First-principles data

We ran BLYP on AgZnVS3O in P1, #1 (remark: doubtful: it includes the strain energy of another functional's geometry) and found that its energy of mixing ΔE_mix (reference states: AgZnVO4 and AgZnVS4, both in space group I-4) is -9.121 meV atom⁻¹.